Si–N bond cleavage in water of the SiRN model cluster Si(SiH3)2(NH2)–NHSiH3 by OH⁻, 3 further explicit waters, etchant at 1 mol/L, associative path by PBE0-D3(BJ)/SMD//B3LYP-D4 (remark: this method missed its lab check) → ΔG(INT3, adduct) vs. separated reactants at 25 °C 22.4 kJ mol⁻¹, free energy of the adduct INT4 relative to the isolated reactants at 25 °C 45.0 kJ mol⁻¹, Gibbs energy of the fifth transition state relative to the separated reactants (2 Si-N bonds break and H transfer, 25 °C) 49.2 kJ/mol, ΔG_PC relative to isolated reactants (T = 25 °C) -27.3 kJ mol⁻¹
Si-C bond scission in Si(OH)F2-CH3 (low-k SiCOH cluster model) by aqueous F⁻ in the presence of NH4⁺, 3 further explicit waters, etchant at 1 mol/L, its parts already together, associative path by ωB97M-V/SMD//B3LYP-D4 (remark: this method missed its lab check) → ΔG(INT3, adduct) vs. separated reactants at 25 °C 52.5 kJ mol⁻¹, Gibbs energy of the fourth transition state relative to the separated reactants (Si-C breaks and H transfer, 25 °C) 149.9 kJ/mol, ΔG_PC relative to isolated reactants (T = 25 °C) -94.7 kJ mol⁻¹
breaking of the Si-N bond of the SiN_x model cluster Si(NH2)2(OH)-NHSiH3 by the H3PO4/H3O⁺ pair in water, 3 further explicit waters, etchant at 1 mol/L, its parts already together, associative path by ωB97M-V/C-PCM//B3LYP-D4 (remark: this method missed its lab check) → ΔG(INT3, adduct) vs. separated reactants at 25 °C -70.0 kJ mol⁻¹
the aqueous cleavage of the Si-N bond of Si(NH2)2(OH)-NHSiH3 (a cluster model of silicon nitride) by HF2⁻, 2 further explicit waters, etchant at 1 mol/L, associative path by ωB97M-V/SMD//B3LYP-D4 (remark: this method missed its lab check) → ΔG(INT3, adduct) vs. separated reactants at 25 °C 30.5 kJ mol⁻¹, G_rel of TS4 (Si-N scission, H transfer, T = 25 °C, isolated reactants as zero) 40.6 kJ mol⁻¹, ΔG_PC relative to isolated reactants (T = 25 °C) -43.3 kJ mol⁻¹
silicon nitride wet-etch step in which two HF molecules cleave the Si-N bond of the model cluster Si(NH2)2(OH)-N(SiH3)2 in water, 3 further explicit waters, etchant at 1 mol/L, its parts already together, associative path by ωB97M-V/SMD//B3LYP-D4 (remark: this method missed its lab check) → ΔG(INT3, adduct) vs. separated reactants at 25 °C -111.8 kJ mol⁻¹, ΔG‡ of TS4 measured from the separated reactants at 25 °C (step with 2 H transfers) -39.1 kJ mol⁻¹, free energy of the adduct INT4 relative to the isolated reactants at 25 °C -40.2 kJ mol⁻¹, relative Gibbs energy of TS5 (H transfer, 25 °C, separated reactants = 0) -32.2 kJ mol⁻¹, ΔG(INT5, adduct) at 25 °C relative to separated reactants -45.2 kJ mol⁻¹, Gibbs energy of the sixth activated complex (Si-N cleavage) minus the summed Gibbs energies of the isolated reactants at 25 °C -41.0 kJ mol⁻¹
splitting of Ti(OH)F2-OTi(OH)3 (TiO2 model cluster) at the Ti–O bond by H2O2 (its O–O bond remaining unbroken) under aqueous conditions, 3 further explicit waters, etchant at 1 mol/L, a path on which the metal first binds the new group by r²SCAN-D4/SMD//B3LYP-D4 (remark: this method missed its lab check; includes the metal's uptake of water; the metal may hold too few waters; forms with a further bridge, which can be much lower, were left out) → IM3 free energy (ΔG) measured from the separate reactants at 25 °C with a new group other than water attached to the metal before bond cleavage -69.8 kJ mol⁻¹, Gibbs free energy change at 25 °C on going from the separated reactants to transition state 4 (breaking of the Ti-O bond) -28.2 kJ mol⁻¹, ΔG_PC relative to isolated reactants (T = 25 °C) -52.6 kJ mol⁻¹
the aqueous cleavage of the Si-N bond of SiF2-NH in the ring SiF2NH(SiH2NH)3 (a cluster model of silicon nitride) by water, 3 further explicit waters, in pure water, associative path by PBE0-D3(BJ)/SMD//B3LYP-D4 (remark: this method missed its lab check) → ΔG(INT3, adduct) vs. separated reactants at 25 °C 6.0 kJ mol⁻¹, Gibbs free energy change at 25 °C on going from the separated reactants to transition state 4 (breaking of the Si-N bond) 19.6 kJ mol⁻¹, ΔG_PC relative to isolated reactants (T = 25 °C) -20.7 kJ mol⁻¹
rupture of the Si–N bond of Si(NHSiH3)(NH2)2-NHSiH3 (a molecular model of silicon nitride) by the HF2⁻ anion together with the NH4⁺ cation in water, 3 further explicit waters, etchant at 1 mol/L, its parts already together, associative path by ωB97M-V/SMD//B3LYP-D4 (remark: this method missed its lab check) → ΔG(INT3, adduct) vs. separated reactants at 25 °C -51.9 kJ mol⁻¹, free energy of the adduct INT4 relative to the isolated reactants at 25 °C -15.7 kJ mol⁻¹, relative Gibbs energy of TS5 (H transfer, 25 °C, separated reactants = 0) -9.3 kJ mol⁻¹, ΔG(INT5, adduct) at 25 °C relative to separated reactants -12.3 kJ mol⁻¹, Gibbs energy of the sixth activated complex (Si-N cleavage) minus the summed Gibbs energies of the isolated reactants at 25 °C -5.6 kJ mol⁻¹, ΔG_PC relative to isolated reactants (T = 25 °C) -54.6 kJ mol⁻¹
silicon nitride wet-etch step in which two HF molecules cleave the Si-N bond of the model cluster Si(NH2)(OH)2-N(SiH3)2 in water, 3 further explicit waters, etchant at 1 mol/L, its parts already together, associative path by PBE0-D3(BJ)/SMD//B3LYP-D4 (remark: this method missed its lab check) → ΔG(INT3, adduct) vs. separated reactants at 25 °C -30.8 kJ mol⁻¹, ΔG‡ of TS4 measured from the separated reactants at 25 °C (step with 3 H transfers) -0.7 kJ mol⁻¹, free energy of the adduct INT4 relative to the isolated reactants at 25 °C -43.0 kJ mol⁻¹, G(TS5, Si–N cleavage) − G(separated reactants) at 25 °C -31.9 kJ mol⁻¹, ΔG_PC relative to isolated reactants (T = 25 °C) -82.5 kJ mol⁻¹
attack of HF2⁻(aq) that breaks the Zr–O bond of Zr(OSiH3)2(OH)-OSiH3 (a cluster representing zirconium silicate), 3 further explicit waters, etchant at 1 mol/L, a path on which the metal first binds the new group by PBE0-D3(BJ)/SMD//B3LYP-D4 (remark: this method missed its lab check; includes the metal's uptake of water; the metal may hold too few waters; forms with a further bridge, which can be much lower, were left out) → IM3 free energy (ΔG) measured from the separate reactants at 25 °C with a new group other than water attached to the metal before bond cleavage -56.3 kJ mol⁻¹, Gibbs free energy change at 25 °C on going from the separated reactants to transition state 4 (breaking of the Zr-O bond) -28.5 kJ mol⁻¹, ΔG_PC relative to isolated reactants (T = 25 °C) -53.4 kJ mol⁻¹
the aqueous cleavage of the Ge-O bond of Ge(OH)3-OSiH3 (a cluster model of SiGe's oxide) by oxalic acid, 3 further explicit waters, etchant at 1 mol/L, associative path by LC-ωPBE-D3(BJ)/SMD//B3LYP-D4 (remark: this method missed its lab check) → ΔG(INT3, adduct) vs. separated reactants at 25 °C 5.0 kJ mol⁻¹, free energy of the adduct INT4 relative to the isolated reactants at 25 °C 12.5 kJ mol⁻¹, relative Gibbs energy of TS5 (H transfer, 25 °C, separated reactants = 0) 24.6 kJ mol⁻¹, ΔG(INT5, adduct) at 25 °C relative to separated reactants 24.2 kJ mol⁻¹, Gibbs free energy of intermediate 6 (adduct) relative to the separated reactants at 25 °C 38.0 kJ mol⁻¹, Gibbs free energy of the Ge–O-cleavage TS7 relative to the free reactants at 25 °C 39.5 kJ mol⁻¹
acidic Si–O hydrolysis (cluster: Si(OH)F2-OSiH3, model for: SiO2, etchant: aq. H3O⁺), 6 further explicit waters, etchant at 1 mol/L, associative path by ωB97M-V/C-PCM//B3LYP-D4 (remark: this method missed its lab check; probably too high, as the hydronium must stay beside the bond) → ΔG(INT3, adduct) vs. separated reactants at 25 °C 66.7 kJ mol⁻¹, ΔG_PC relative to isolated reactants (T = 25 °C) 46.0 kJ mol⁻¹
splitting of Hf(OH)2F-OHf(OH)3 (HfO2 model cluster) at the Hf–O bond by H2O2 (its O–O bond remaining unbroken) under aqueous conditions, 3 further explicit waters, etchant at 1 mol/L, a path on which the metal first binds the new group by ωB97M-V/C-PCM//B3LYP-D4 (remark: this method missed its lab check; includes the metal's uptake of water; the metal may hold too few waters; forms with a further bridge, which can be much lower, were left out) → IM3 free energy (ΔG) measured from the separate reactants at 25 °C with a new group other than water attached to the metal before bond cleavage -176.8 kJ mol⁻¹, Gibbs free energy change at 25 °C on going from the separated reactants to transition state 4 (breaking of the Hf-O bond) -111.1 kJ mol⁻¹, ΔG_PC relative to isolated reactants (T = 25 °C) -138.9 kJ mol⁻¹